DFT results

Q: What does r2SCAN ΔSCF on r2SCAN+rVV10 geometries give for a Cl atom (bonded to In of the surface) of the adsorbed product of the step HfCl4 → HfCl3* + Cl* on clean InAs(110) surface (adsorbed at an areal density of 0.64/nm²) (remark: not checked against measurements; the product may have lower forms)?
A: The Cl 2p3/2 binding energy shift relative to Cl bonded to Hf in gas-phase HfCl₄ is -3.71 eV, the Cl 2p3/2 binding-energy shift excluding final-state relaxation, relative to Cl bound to Hf in gaseous HfCl₄ is -1.83 eV and the core-hole screening part of the Cl 2p3/2 CLS relative to Cl bonded to Hf in an isolated HfCl₄ molecule is -1.88 eV.

Task: estimate the r2SCAN on r2SCAN+rVV10 geometries result for a C atom (bonded to 3 H and N; one of 8 alike) of intact adsorbed Ti(NMe2)4 on clean GaN(101̄0) surface (adsorbed at an areal density of 1.01/nm²) (remark: partly dissociated, with a bond stretched by over 18%).
Answer: ground-state QTAIM charge of C 0.32 e, Q_Bader of C (final state, incl. core-hole charge) -0.79 e, adsorbate Bader electron gain in the core-hole state (overstates charge transfer) 0.18 and range (max − min) of C 1s shifts over like atoms in the initial-state approximation 0.54 eV

Q: What does rev-vdW-DF2 give for a 5-atom Rh cluster on α-cristobalite SiO2(101) with 4.9 NH2 per nm² (unreacted with the surface) (remark: the same calculation in r2SCAN+rVV10 missed its lab check; may include a change of the surface itself; the surface is metastable, as it has a lower form; the flat form isn't level)?
A: The heaped or upright minus flat-lying energy difference is -0.88 eV.

Task: estimate the HSE06 on r2SCAN geometries result for an O atom (bonded to 3 In and 1 Zn at 2.00 to 2.27 Å) in amorphous InGaZnO_x (In/Ga/Zn molar ratio 5/1/3) (defect-free, melt-quenched sample 6) (remark: such values missed their lab check; a learned potential made the glass).
Answer: ¹⁷O quadrupole coupling constant (C_Q) -2.21 MHz

Task: estimate the HSE06 on r2SCAN geometries result for an O atom (bonded to 4 In; 3.10 Å from the defect) at an O vacancy holding one H (charge +1; as H on metal; the missing O was bonded to 4 In; nearest metals In at 2.0 Å, In at 2.4 Å, In at 2.5 Å, In at 2.6 Å and In at 3.4 Å) in amorphous In₂O₃ (remark: such values missed their lab check; a learned potential made the glass).
Answer: ¹⁷O quadrupole coupling constant (C_Q) -1.84 MHz

Q: What does r2SCAN+rVV10 give for wurtzite-type ZnS (stress-free, uniform polarization reversal through the layered hexagonal structure)?
A: The VTS per cation is 38.91 Å^3, the c/a ratio in the transition-state geometry is 1.464 and the theoretical electronic band gap (at the transition state) is 1.83 eV.

Task: estimate the DD-RSH-CAM result for an iron interstitial (Feᵢ) in Al7 B1 N8 (space group Cm, monoclinic) (chemically ordered alloy) (remark: a lower state may be missing; less sure for a partly filled d or f shell; this method missed its lab check).
Answer: charge-state transition level (-/2-) referenced to the VBM 4.68 eV and charge-state transition level (-/2-) under the CBM 1.21 eV

Q: What does optB86b-vdW on r2SCAN geometries give for interstitial silicon (Siᵢ) diffusion in molybdenum monocarbide (space group P6̄m2, hexagonal) (remark: not checked against measurements)?
A: The in-plane migration barrier, (001) plane is 1.84 eV, the upper limit on the migration energy for diffusion in all three dimensions is 4.92 eV and the formation energy of the highest transition state for Si migration, referenced to bulk Si is 6.44 eV.

Task: estimate the HSE06 on r2SCAN geometries result for an O atom (bonded to 1 Ga and 2 Zn; 3.21 Å from the defect) at interstitial H (charge -1; as a hydroxyl; nearest metals Ga at 2.5 Å, Zn at 2.5 Å, Ga at 2.5 Å, Ga at 2.7 Å and Ga at 2.8 Å) in amorphous oxide of Ga and Zn in the atomic ratio 2:1 (remark: such values missed their lab check; a learned potential made the glass; metals trap two of the electrons).
Answer: ¹⁷O quadrupole coupling constant (C_Q) 5.44 MHz

Q: What does DFT-PBEsol give for Zr_1 on Ti(0001) (remark: the same calculation in r2SCAN+rVV10 missed its lab check on barriers; the program warned about an electronic state)?
A: The ΔE_hop, easy direction is 0.088 eV.

Q: What does DFT (r2SCAN) give for N vacancy close to the Si(001)/Si₂N₂O interface (distance to interface 1 = 0.4 Å, in a-Si₂N₂O, Si coordination number 3) (remark: one site in one model; shallow levels aren't counted)?
A: The stable charge q for EV ≤ EF ≤ EC of Si is 1 e.

Task: estimate the DFT (r2SCAN) result for Si at the Σ5 symmetric tilt GB in bcc W with boundary plane (310) and tilt axis [001] (interstitial, 6.3 solute atoms/nm²) (remark: the solute changed the boundary's structure).
Answer: minimum Si-W internuclear distance 2.47 Å, Bader charge of the Si solute -0.58 e and expansion normal to the boundary relative to the clean boundary 0.50 Å

Task: estimate the r2SCAN+rVV10 result for the reaction O-SnI3* + H2O → O-SnI2(OH)* + HI (co-reactant's ligand exchange; following O-H* + SnI4 → O-SnI3* + HI; the grafted Sn is bonded to one O and one OH of the surface) on hydroxylated rutile SnO2(110), with 4.7 terminal OH and 4.7 bridging OH per nm² (simulation cell of area 1.29 nm²) (remark: sensitive to the slab's thickness).
Answer: reaction-induced change in the cell's outward surface dipole, with any gaseous byproduct removed, relative to the surface before the step 0.06 e Å

Task: estimate the hybrid DFT (HSE06) result for silicon-site vanadium paired with silicon-site scandium in 4H-silicon carbide (4H polytype, charge -1, spin 1/2, on the quasi-cubic site of Si and the quasi-cubic site of Si, about C1 symmetry, nucleus: V with 4 C at 1.88 to 2.00 Å, part of the defect and with the most spin) (remark: transition-metal guests' couplings missed their lab check; the orbital term is left out, and may be large).
Answer: A_iso(⁵¹V) -66.0 MHz and b(⁵¹V) (A∥ = a + 2b) -91.8 MHz

Q: What does DFT (r2SCAN) give for interstitial B at the metastable form of the coincidence interface of Si-terminated NiSi2(111) with N-terminated TiN(111) (areal solute density 1/0.88 nm⁻², commensurate 7:12 surface cells, θ = 10.9°, ε(TiN) = -2.8%, -2.8%) (remark: not checked against measurements; an idealized interface, with no sites tried inside the TiN; the clean interface may be only metastable; the conductor would break within itself first; the fracture surfaces are metastable)?
A: The interstitial-solute segregation energy to the TiN fracture surface from bulk NiSi₂ (negative for favorable segregation) is -6.22 eV.

Task: estimate the HSE06 ΔSCF on r2SCAN geometries result for the germanium-germanium pair (GeAl–GeAl) in 2H-aluminum nitride (charge 0, atom: Ge with 3 N at 2.00 to 2.01 Å, part of the defect) (remark: such values missed their lab check).
Answer: Ge 2p binding energy minus that of germanium substituting for aluminum in charge state +1 -2.18 eV